Computed values

| Compound | Space group | System | Functional | Result |
|---|---|---|---|---|
| Ge1 Hf1 O7 Y2 | Cm | (010) face, 13.9 Å film | TPSS | electron affinity (EA) 1.69 eV |
| Mg2SnSiN4 | I-4 | (100) surface, 4.7 Å film | HSE06@PBE | calculated smallest valence-to-conduction band gap at the same k-point 1.728 eV |